[hybrid DFT (HSE06)] hydrogen interstitial (H_i) in low-density amorphous InGaZnO4, density 5.24 g/cc, site-averaged (4 sites) with 1 In + 1 Zn in the surrounding shell (remark: a learned potential made the glass; not checked against measurements; in r2SCAN it would probably ionise first at some sites): easiest single-hop barrier for hydrogen migration among the metal cations, charge state -1 = 0.51 eV